| crystal | system | functional | remark | ¹⁷O quadrupolar coupling constant C_Q [MHz] | EFG asymmetry parameter η |
|---|---|---|---|---|---|
| InGaZnO4 in the amorphous state | O atom (neighbours Ga at 1.85 Å (which has 4 O), Ga at 1.86 Å (4 O), Zn at 2.00 Å (4 O); 2.83 Å from the defect) at an O vacancy (charge +2; the missing O was bonded to 1 In and 2 Ga; nearest metals In at 2.1 Å, Ga at 2.6 Å, Ga at 2.7 Å, Ga at 2.8 Å and Zn at 3.0 Å) | r2SCAN | such values missed their lab check; a learned potential made the glass; includes a lasting rearrangement of the glass | 5.17 | 0.77 |